DFT results

crystal, space group, case, theory, remark, isotropic HFCC of magnesium-25 [MHz], anisotropic ²⁵Mg hyperfine coupling constant b (A∥ = a + 2b) [MHz]
MgO, "Fm3̄m, #225", "copper-on-magnesium substitution (Cu_{Mg}), charge +1, spin 1, about Oh symmetry, nucleus: Mg with 6 O at 2.07 to 2.21 Å, 4.24 Å from the atom with the most spin, mean of 6 alike", DD-PBE0 on HSE06 geometries, the isotropic part lacks core polarization, -0.34, -0.18